Calculated properties

Q: What does DD-RSH-CAM give for CIN (R3m, No. 160) (at 1 GPa)?
A: The calculated min. direct gap is 7.210 eV.

Q: What does HSE06 hybrid DFT give for BaTa₄C₆ (P4/mmm, No. 123) (remark: doubtful: it includes the strain energy of another functional's geometry)?
A: The formation energy per atom is 0.60 eV per atom.

Task: estimate the DFT-LDA result for TaNb5P6 (Amm2) (-3% biaxial strain in the (100) plane, other dimensions held).
Answer: density of electronic states g(E) within roughly 0.4 eV on either side of the Fermi level 0.304 states/eV per atom, ΔE vs. the undeformed cell 39.58 meV/atom and mean biaxial stress (tension positive) -14.70 GPa

Task: estimate the r2SCAN meta-GGA result for AuCu3-type PuAl₃ (remark: not the ground state; doubtful).
Answer: total magnetic moment per atom 1.36 μB per atom

Task: estimate the DFT (PBEsol) result for V₄CrCo₃ (P4/mmm, No. 123) (+2% biaxial strain in the (001) plane).
Answer: total magnetic moment per atom 0.57 μB per atom

Q: What does HSE06 hybrid DFT give for Sc₄TiSe₃ (Cmmm, No. 65) (remark: not the ground state)?
A: The V/N is 21.2 Å^3/atom.

Task: estimate the DFT (PBEsol) result for Au₃NbS₃Se (R3m, No. 160).
Answer: V/N 25.3 Å^3/atom

Task: estimate the HSE06 hybrid DFT result for Ti₈MnWCo₂ (C2/m, No. 12) (+4.5% shear strain between [100] and [010]).
Answer: calculated E_gap 0.00 eV

Q: What does DFT (PBEsol) give for Sn₁₃C (I-4m2, No. 119) (at 2 GPa)?
A: The density of electronic states g(E) within roughly 0.4 eV on either side of the Fermi level is 0.208 states/eV per atom.

Task: estimate the SCAN result for In₂Al₂NAs₃ (P3m1, No. 156).
Answer: density of electronic states g(E) within roughly 0.2 eV on either side of the Fermi level 0.082 states/eV per atom

Q: What does r2SCAN meta-GGA give for La₂Sc₃Ga₂N₇ (I4mm, No. 107)?
A: The theoretical density is 5.788 g/cc, the mean NN distance is 2.142 Å, the a-axis lattice constant is 3.268 Å, the c is 34.92 Å and the mean radius of the first coordination shell around the lanthanum site is 2.478 Å.

Q: What does r2SCAN meta-GGA give for Mg₃Zn₃S₄Se₂ (P3m1, No. 156) (-2% uniaxial strain along [1-100])?
A: The electron effective mass m* is 0.21 m₀.